Simulation summary

HSE06 ΔSCF on r2SCAN geometries run on diamond-cubic Ge (Fd-3m), Y on Ge's site, at the measured lattice, charge +1, atom: Ge with 3 Ge at 2.40 to 2.63 Å and 1 Y at 2.69 Å, 2.6 Å from the defect (remark: such values missed their lab check; one k-point can split like atoms by about 0.3 eV) finished: Ge 2p core-level binding energy shift from the defect-free crystal = -0.40 eV